DFT results

PtB (platinum monoboride) [R-3m] by DFT (r2SCAN) → shear modulus 66 GPa, elastic modulus 180 GPa
KPb31Se32 [Pm-3m] by r2SCAN+rVV10 → shear modulus 27 GPa, elastic modulus 70 GPa
Mg4CdTe5 (10-10) surface [P3m1] by DFT (r2SCAN) → surface energy σ 0.33 J/m2
Ca3Ni4Si4N3 [I4/mmm] by DFT (r2SCAN) → shear modulus 61 GPa, elastic modulus 159 GPa
Be2Ge2AsP3 (100) surface [C2] by r2SCAN+rVV10 → surface energy σ 1.32 J/m2
Cs6Cr2O7 [P21/c], carriers: electrons by hybrid DFT (HSE06) (remark: without spin-orbit coupling) → HSE06 electron effective mass along the lightest direction 0.53 m_0, me* (HSE06, heaviest direction) 0.80 m_0, assured m*_DOS,e (HSE06) 0.60 m_0, n-type Fermi surface complexity factor Nv*K* from HSE06 0.9, assured electron complexity factor (HSE06) 0.9, min[E_CB2(k) − E_CB1(k)] for k near the CBM (HSE06) 0.19 eV
LaCu18Sc17O36 [P-3m1] by r2SCANh → net magnetization 0.00 Bohr magnetons per atom
Mn3Pd5Sn2 [R-3m] by DFT (r2SCAN) → shear modulus 29 GPa, elastic modulus 81 GPa
ZnIn2GeN4 [I-42m] by DFT (r2SCAN) → formation enthalpy -0.17 eV atom⁻¹
CuBeGaSe3 [Cc] by DFT (r2SCAN) → ρ_calc 5.20 g cm⁻³, energy relative to competing phases 26 meV/atom, atomisation energy per atom 3.69 eV atom⁻¹
CaBi2O4 [C2/m] by hybrid DFT (HSE06) → net magnetization 0.00 Bohr magnetons per atom
Al2HfO5 [Cmcm], chlorine interstitial defect (Cl_i) by the study of a defect (r2SCAN, against HSE06's band edges) → defect formation energy E_f (EF at midgap, most favorable chemical potentials) 2.41 eV, energy to form the interstitial from its elemental reservoir at a mid-gap Fermi level 1.21 eV
Ba7ScW8O32 [I-4], (100) surface by DFT (r2SCAN) → surface energy σ 0.80 J/m2
Co3Ge2 (02-21) surface [R-3m] by DFT (r2SCAN) → E_vac − EF 4.61 eV
PrAl22O34 [P1] by DFT (r2SCAN) → ρ_calc 3.47 g cm⁻³, energy relative to competing phases 57 meV/atom
Sr3Ag2Ga9 (010) surface [Immm] by DFT (r2SCAN) → surface energy σ 0.85 J/m2